First-principles data

Y2SnS (R3m) by r²SCAN -> L* (CIELAB colour) 80, a* value -2, color parameter b* 10, metric chroma C*ab 10
FeCo2Rh9 (P4/mmm) by r²SCAN -> m(Fe) 3.39 μ_B, m(Co) 2.32 μ_B
ordered CsTe0.5S1.5 (P21/c) by r²SCAN+rVV10 shifted to the HSE06 gap -> refractive index in the long-wavelength limit 2.04, electronic dielectric constant 4.16, index of refraction at 589 nm 2.14, birefringence Δn at long wavelengths 0.097, Δn at 589 nm 0.122, Abbe number (νd) 13
La3Pt2Cu2Si4 (Immm) by r²SCAN -> bulk modulus 105 GPa
CoCrSbO6 (P42nm) by r²SCAN+U -> nearest-neighbour bond length d(Co–O) 1.91 Å, nearest-neighbour bond length d(Cr–O) 1.91 Å, nearest-neighbour bond length d(Sb–O) 1.97 Å
ScIrBi (F-43m) by r²SCAN -> nearest-neighbour bond length d(Ir–Bi) 2.79 Å, nearest-neighbour bond length d(Sc–Ir) 2.79 Å
YPt2GaGe (P4/nmm) by r²SCAN -> mean Y Bader volume 15.5 Å³, mean Pt Bader volume 23.5 Å³, mean Ga Bader volume 14.0 Å³, mean Ge Bader volume 15.2 Å³
TiOBr (Pmmn) by HSE -> largest sphere-integrated Ti moment magnitude 0.68 μ_B